Computed values

PdAu3Cu2In3 in #189, neutral vacancy on the Cu sublattice, pure-element reservoirs, 27-atom supercell by r2SCAN => formation energy E_f -0.18 eV
CrFeCo2 in #123, neutral Co antisite on the Cr site, pure-element reservoirs, 32-atom supercell by r²SCAN+rVV10 (remark: doubtful: it includes the strain energy of another functional's geometry) => formation energy E_f 4.32 eV
Sc6Rh5Ge in #71, neutral Ge antisite on the Rh site (site 3 of 3), pure-element reservoirs, 24-atom supercell by r²SCAN-L (remark: doubtful: it includes the strain energy of another functional's geometry) => formation energy E_f 0.85 eV
Zr4InSiC2 in #187, neutral Zr antisite on the In site, pure-element reservoirs, 32-atom supercell by PBEsol => formation energy E_f 1.14 eV
Ga2AlP3 in P-4m2, neutral Al-on-Ga antisite (site 2 of 3), 48-atom cell, from the pure elements by r²SCAN+D3(BJ)-ATM => formation energy E_f -0.43 eV
Au5Cu3 in #65, neutral vacancy on the Cu sublattice (next to 10 Au and 2 Cu), 32-atom supercell, Au-rich conditions by r²SCAN+D4 => formation energy E_f 0.40 eV
Ga3Al2N2P3 in #119, neutral Li in an interstitial position, pure-element reservoirs, 50-atom supercell by HSE06 (remark: doubtful: it includes the strain energy of another functional's geometry) => formation energy E_f -0.34 eV
InGa5P6 in #25, neutral P antisite on the Ga site (site 3 of 3), pure-element reservoirs, 24-atom supercell by LDA (remark: doubtful: it includes the strain energy of another functional's geometry) => formation energy E_f 2.55 eV
La6NSe3S2 in #12, neutral vacancy on the La sublattice (site 2 of 2), pure-element reservoirs, 36-atom supercell by r2SCAN => formation energy E_f 2.48 eV
MgPt2Pd8 in P-1, neutral Pt vacancy, 33-atom cell, from the pure elements by BEEF-vdW (remark: doubtful: it includes the strain energy of another functional's geometry) => formation energy E_f 1.03 eV
ScTaFe4 in #216, neutral C in an interstitial position, pure-element reservoirs, 24-atom supercell by PBEsol => formation energy E_f 0.75 eV
Pb5SnS5Te in #156, neutral Li in an interstitial position, pure-element reservoirs, 36-atom supercell by HSE06 (remark: doubtful: it includes the strain energy of another functional's geometry) => formation energy E_f -0.59 eV
TiSn3S5Se3 in #1, neutral vacancy on the Se sublattice (site 2 of 3), pure-element reservoirs, 24-atom supercell by optB88-vdW (remark: doubtful: it includes the strain energy of another functional's geometry) => formation energy E_f 1.01 eV
Ba2AuO2Br in #166, neutral vacancy on the Br sublattice, pure-element reservoirs, 24-atom supercell by HSE06 => formation energy E_f 4.32 eV
Zr8In2C3N3 in #164, neutral vacancy on the In sublattice, pure-element reservoirs, 48-atom supercell by MACE-MPA-0 (machine-learned potential) => formation energy E_f 1.87 eV
Pb4SSe2Te in #2, neutral vacancy on the S sublattice, pure-element reservoirs, 32-atom supercell by PET-OMat-S (machine-learned potential) => formation energy E_f 2.04 eV
GeSi5 in #186, neutral vacancy on the Ge sublattice, 48-atom supercell, Ge-rich conditions by PBEsol (remark: doubtful: the cells may differ in a second way, such as a distortion that only some of them made, so their differences needn't come from the stated change) => formation energy E_f 3.09 eV
LaPdMnGe2 in I-4m2, neutral Pd-on-Ge antisite, 25-atom cell, from the pure elements by MACE-MPA-0 (machine-learned potential) => formation energy E_f 0.71 eV
Bi4As3 in #166, neutral vacancy on the Bi sublattice (6-fold site), 28-atom supercell, Bi-rich conditions by r²SCAN+D4+SOC (remark: doubtful: it includes the strain energy of another functional's geometry) => formation energy E_f 0.23 eV
Ti8PdSi2Sb4 in #5, neutral Si interstitial, pure-element reservoirs, 30-atom supercell by r²SCAN+D3(BJ)-ATM => formation energy E_f 1.32 eV
Ni in #225, neutral B in an interstitial position, pure-element reservoirs, 27-atom supercell by PBEsol => formation energy E_f 0.34 eV
Sr4MgZn3 in Pmm2, neutral Mg-on-Sr antisite (next to 7 Zn), 32-atom cell, from the pure elements by MACE-MPA-0 (machine-learned potential) (remark: doubtful: it relaxed to a cell whose proportions differ from the given one's by over 8%) => formation energy E_f 0.54 eV
Nb2PtSi2 in #127, neutral vacancy on the Si sublattice, pure-element reservoirs, 30-atom supercell by rev-vdW-DF2 (remark: doubtful: it includes the strain energy of another functional's geometry) => formation energy E_f 1.52 eV
Sn3Si13 in Cm, neutral Si vacancy (site 6 of 13), 48-atom cell, Si-rich by optPBE-vdW (remark: doubtful: it includes the strain energy of another functional's geometry) => formation energy E_f 0.54 eV